First-principles data

Crystal  Symmetry  Functional  Result
Mn2NiZnN  P4/mmm  r2SCAN meta-GGA  Mn 3d orbital occupancy per atom 5.6; centre of gravity of the occupied Mn 3d states with respect to the Fermi energy -3.08 eV; Ni 3d orbital occupancy per atom 8.8; centre of gravity of the occupied Ni 3d states with respect to the Fermi energy -1.96 eV; Zn 3d orbital occupancy per atom 10; centre of gravity of the occupied Zn 3d states with respect to the Fermi energy -7.52 eV
KCeBr3  C2/m  r2SCAN+U  effective mass of electrons 6.30 m₀
La3AcCu2O8  P4mm  r2SCAN shifted to the HSE06 gap  calculated absorption threshold measured from the band-gap energy 0.59 eV; threshold energy for direct absorption of 10 per micrometer 2.92 eV; direct-transition absorption coefficient α(589 nm) 0.00 per μm; maximum theoretical PV efficiency for a 0.5-micrometer-thick absorber (direct absorption only) 8.7 %
SrNiRuAs2  I-4m2  r2SCAN meta-GGA  heat of formation -0.70 eV/atom
Gd2Mo2C3  C2/m  r2SCAN meta-GGA  CIE 1976 lightness 72; redness (a*) 3; CIELAB b* 4; C* value in CIELAB color space 5
TaV2Ga  P4/mmm  r2SCAN meta-GGA  Re(ε) at 633 nm 12; Im(ε) at 633 nm 27
Rb2CdSnO4  I-4  r2SCAN meta-GGA  Sn 5p orbital occupancy per atom 1.0; centre of gravity of the occupied Sn 5p states with respect to the top of the valence band -2.48 eV; O 2p orbital occupancy per atom 5.2; centre of gravity of the occupied O 2p states with respect to the top of the valence band -1.35 eV
Cs2AgPdCl5  P4/mmm  r2SCAN+rVV10  convex hull distance ΔE_hull 0.0 meV per atom; cohesive energy 3.24 eV/atom; calculated density 4.18 g/cc